| Crystal | System | Theory | Remark | Mean static permittivity | Static permittivity along a | Static permittivity along b | Static permittivity along c |
|---|---|---|---|---|---|---|---|
| perovskite CaTiO3 with 1 Ga for Ti and 1 Nb for Ti in 8 formula units | lowest arrangement found, stress-free, space group P1, pseudocubic axes a ≤ b ≤ c, single domain at 0 K and fixed strain | r2SCAN+rVV10 with PBEsol's Born charges and ε∞ | this method missed its lab check; functionals disagree on how polar it is; the cell is polar, so this may be a frozen ferroelectric's response; r2SCAN+rVV10 overestimates undoped CaTiO3's permittivity | 194 | 126 | 352 | 104 |